r2SCAN with HSE06 band edges run on CaMgO7P2 (space group P-1, no. 2), O self-interstitial (O_i) finished: (+/2+) double donor level above the valence band = 0.69 eV, (+/2+) double donor level below the conduction band = 6.53 eV, (0/+) donor level above the valence band = 0.92 eV, (0/+) donor level below the conduction band = 6.30 eV, (-/0) acceptor level above the valence band = 2.71 eV, (-/0) acceptor level below the conduction band = 4.50 eV